{"compound": "amorphous Ga-Zn mixed oxide with a molar Ga-to-Zn ratio of 1:1", "system": "Ga atom (bonded to 5 O; 2.44 Å from the defect) at interstitial H (charge -1; as H on metal; nearest metals Zn at 1.6 Å, Ga at 2.2 Å, Ga at 2.4 Å, Ga at 2.9 Å and Ga at 3.0 Å)", "method": "DFT (r2SCAN)", "remark": "not checked against measurements; a learned potential made the glass; usually not the lowest form at this charge; without the cell's charged background, about 0.2 eV higher per unit of positive charge; with the core hole its sign may differ", "ΔEB(Ga 1s, initial state) with respect to the pristine-film Ga average [eV]": 0.28, "Ga 1s BE shift (initial state only, same atom, defective minus pristine) [eV]": 0.01}
{"compound": "amorphous 2:1:1 indium-gallium-zinc oxide", "system": "Ga atom (bonded to 5 O; 3.81 Å from the defect) at an O vacancy holding one H (charge -1; as H on metal; the missing O was bonded to 1 In, 1 Ga and 1 Zn; nearest metals In at 2.2 Å, In at 2.6 Å, Ga at 3.3 Å, Zn at 3.6 Å and Ga at 3.8 Å)", "method": "DFT (r2SCAN)", "remark": "not checked against measurements; a learned potential made the glass; it may ionize in a larger cell; metals trap two of the electrons, and in HSE06 such forms are almost never as stable as charge +1; includes a lasting rearrangement of the glass; without the cell's charged background, about 0.2 eV higher per unit of positive charge; with the core hole its sign may differ", "ΔEB(Ga 1s, initial state) with respect to the pristine-film Ga average [eV]": -0.18, "Ga 1s BE shift (initial state only, same atom, defective minus pristine) [eV]": -0.01}
{"compound": "amorphous In-Ga oxide (In:Ga = 1:1)", "system": "Ga atom (bonded to 4 O; 3.35 Å from the defect) at interstitial H (charge -1; as a hydroxyl; nearest metals Ga at 2.5 Å, In at 2.6 Å, Ga at 2.8 Å, In at 3.2 Å and In at 3.3 Å)", "method": "DFT (r2SCAN)", "remark": "not checked against measurements; a learned potential made the glass; metals trap two of the electrons, and in HSE06 such forms are almost never as stable as charge +1; without the cell's charged background, about 0.2 eV higher per unit of positive charge; with the core hole its sign may differ", "ΔEB(Ga 1s, initial state) with respect to the pristine-film Ga average [eV]": 0.47, "Ga 1s BE shift (initial state only, same atom, defective minus pristine) [eV]": 0.04}
{"compound": "amorphous In-Ga-Zn oxide (In:Ga:Zn = 4:2:3)", "system": "Ga atom (bonded to 5 O; 3.81 Å from the defect) at an O vacancy holding two H (charge 0; as two H on metals; the missing O was bonded to 4 In; nearest metals In at 2.1 Å, In at 2.2 Å, In at 2.6 Å, In at 2.6 Å and In at 3.3 Å)", "method": "DFT (r2SCAN)", "remark": "not checked against measurements; a learned potential made the glass; with the core hole its sign may differ", "ΔEB(Ga 1s, initial state) with respect to the pristine-film Ga average [eV]": -0.14, "Ga 1s BE shift (initial state only, same atom, defective minus pristine) [eV]": 0.01}
{"compound": "a-InGaZnO₄ at a low density of 5.24 g/cm³", "system": "Ga atom (bonded to 4 O; to 5 O without the defect; 3.25 Å from the defect) at interstitial H (charge -1; as a hydroxyl; nearest metals Ga at 2.5 Å, In at 2.8 Å, Zn at 3.1 Å, Ga at 3.2 Å and Zn at 5.4 Å)", "method": "DFT (r2SCAN)", "remark": "not checked against measurements; a learned potential made the glass; it may ionize in a larger cell; metals trap two of the electrons, and in HSE06 such forms are almost never as stable as charge +1; includes a lasting rearrangement of the glass; without the cell's charged background, about 0.2 eV higher per unit of positive charge; with the core hole its sign may differ", "ΔEB(Ga 1s, initial state) with respect to the pristine-film Ga average [eV]": 0.61, "Ga 1s BE shift (initial state only, same atom, defective minus pristine) [eV]": 0.49}
{"compound": "amorphous 5:1:6 indium-gallium-zinc oxide", "system": "Ga atom (neighbours O at 1.81, 1.87, 1.93 and 1.98 Å; H at 1.83 Å; nearest metal In at 3.01 Å; 1.83 Å from the defect) at an O vacancy holding one H (charge +1; as H on metal; the missing O was bonded to 1 In, 1 Ga and 2 Zn; nearest metals Ga at 1.8 Å, Zn at 2.0 Å, In at 2.1 Å, Zn at 2.7 Å and Zn at 3.0 Å)", "method": "DFT (r2SCAN)", "remark": "not checked against measurements; a learned potential made the glass; without the cell's charged background, about 0.2 eV higher per unit of positive charge; with the core hole its sign may differ", "ΔEB(Ga 1s, initial state) with respect to the pristine-film Ga average [eV]": 0.37, "Ga 1s BE shift (initial state only, same atom, defective minus pristine) [eV]": 0.56}
{"compound": "amorphous In-Ga-Zn oxide (In:Ga:Zn = 1:3:6)", "system": "Ga atom (bonded to 4 O; 3.96 Å from the defect) at an O vacancy holding one H (charge -1; as H on metal; the missing O was bonded to 1 In, 1 Ga and 1 Zn; nearest metals Ga at 2.1 Å, Zn at 2.3 Å, Zn at 3.1 Å, In at 3.4 Å and Zn at 3.5 Å)", "method": "DFT (r2SCAN)", "remark": "not checked against measurements; a learned potential made the glass; it may ionize in a larger cell; metals trap two of the electrons, and in HSE06 such forms are almost never as stable as charge +1; without the cell's charged background, about 0.2 eV higher per unit of positive charge; with the core hole its sign may differ", "ΔEB(Ga 1s, initial state) with respect to the pristine-film Ga average [eV]": 0.49, "Ga 1s BE shift (initial state only, same atom, defective minus pristine) [eV]": -0.02}
{"compound": "amorphous 1:1:2 indium-gallium-zinc oxide", "system": "Ga atom (bonded to 4 O; 3.05 Å from the defect) at interstitial H (charge -1; as H on metal; nearest metals Zn at 1.7 Å, In at 2.0 Å, Zn at 2.5 Å, Ga at 3.1 Å and Zn at 3.1 Å)", "method": "DFT (r2SCAN)", "remark": "not checked against measurements; a learned potential made the glass; usually not the lowest form at this charge; without the cell's charged background, about 0.2 eV higher per unit of positive charge; with the core hole its sign may differ", "ΔEB(Ga 1s, initial state) with respect to the pristine-film Ga average [eV]": -0.44, "Ga 1s BE shift (initial state only, same atom, defective minus pristine) [eV]": -0.10}
{"compound": "amorphous In-Ga mixed oxide with a molar In-to-Ga ratio of 1:5", "system": "Ga atom (bonded to 4 O; 3.48 Å from the defect) at an O vacancy holding one H (charge -1; as H on metal; the missing O was bonded to 1 In and 2 Ga; nearest metals Ga at 1.9 Å, In at 2.0 Å, Ga at 2.4 Å, Ga at 3.4 Å and Ga at 3.6 Å)", "method": "DFT (r2SCAN)", "remark": "not checked against measurements; a learned potential made the glass; metals trap two of the electrons, and in HSE06 such forms are almost never as stable as charge +1; without the cell's charged background, about 0.2 eV higher per unit of positive charge; with the core hole its sign may differ", "ΔEB(Ga 1s, initial state) with respect to the pristine-film Ga average [eV]": 0.14, "Ga 1s BE shift (initial state only, same atom, defective minus pristine) [eV]": 0.05}
{"compound": "amorphous In-Ga mixed oxide with a molar In-to-Ga ratio of 1:2", "system": "Ga atom (bonded to 5 O; 2.61 Å from the defect) at an O vacancy (charge +2; the missing O was bonded to 1 In and 2 Ga; nearest metals Ga at 2.1 Å, In at 2.1 Å, Ga at 2.2 Å, Ga at 2.6 Å and Ga at 3.4 Å)", "method": "DFT (r2SCAN)", "remark": "not checked against measurements; a learned potential made the glass; includes a lasting rearrangement of the glass; without the cell's charged background, about 0.2 eV higher per unit of positive charge; with the core hole its sign may differ", "ΔEB(Ga 1s, initial state) with respect to the pristine-film Ga average [eV]": 0.44, "Ga 1s BE shift (initial state only, same atom, defective minus pristine) [eV]": 0.15}
{"compound": "amorphous 1:1:4 indium-gallium-zinc oxide", "system": "Ga atom (bonded to 4 O; 3.92 Å from the defect) at an O vacancy (charge 0; the missing O was bonded to 4 Zn; nearest metals Zn at 1.5 Å, Zn at 1.8 Å, Zn at 1.9 Å, Zn at 2.8 Å and Zn at 3.3 Å)", "method": "DFT (r2SCAN)", "remark": "not checked against measurements; a learned potential made the glass; with the core hole its sign may differ", "ΔEB(Ga 1s, initial state) with respect to the pristine-film Ga average [eV]": 0.04, "Ga 1s BE shift (initial state only, same atom, defective minus pristine) [eV]": -0.09}
{"compound": "amorphous Ga-Zn mixed oxide with a molar Ga-to-Zn ratio of 2:1", "system": "Ga atom (bonded to 5 O; to 4 O without the defect; 3.61 Å from the defect) at interstitial H (charge -1; as H on metal; nearest metals Zn at 1.7 Å, Zn at 1.8 Å, Zn at 1.9 Å, Ga at 3.1 Å and Ga at 3.5 Å)", "method": "DFT (r2SCAN)", "remark": "not checked against measurements; a learned potential made the glass; usually not the lowest form at this charge; includes a lasting rearrangement of the glass; without the cell's charged background, about 0.2 eV higher per unit of positive charge; with the core hole its sign may differ", "ΔEB(Ga 1s, initial state) with respect to the pristine-film Ga average [eV]": -0.16, "Ga 1s BE shift (initial state only, same atom, defective minus pristine) [eV]": 0.02}